Calculated properties

[LDA] SrGe₂I₆ in #12, +2% (001) biaxial strain, out-of-plane dimension fixed (remark: doubtful): hole eff. mass (directional harmonic avg.) = 0.779 m₀
[PBEsol] Pt₆Mn₅Al in #12 (remark: not the ground state): crystallographic density D_x = 14.17 g cm⁻³, mean nearest-neighbor separation = 2.626 Å, unit-cell parameter a = 9.103 Å, lattice parameter b = 5.571 Å, lattice constant c = 8.068 Å, lattice parameter β (conventional cell) = 122.5 degrees
[PET-OMat-S (machine-learned potential)] Cu₂InSn in #59, P21/m starting geometry: ΔE (vs. Pmmn phase) = 0.00 meV per atom
[PBEsol] Zr₃Sc₃Rh₄In₆ in #38, at 16 GPa: V/N = 17.4 Å^3/atom